Calculated properties

crystal, space group, method, crystal density [g cm⁻³], energy above the convex hull of competing phases [meV per atom], E_coh [eV atom⁻¹]
tetragonal Ag₂GaAlTe₄, No. 82, DFT-r2SCAN, 5.56, 1, 3.04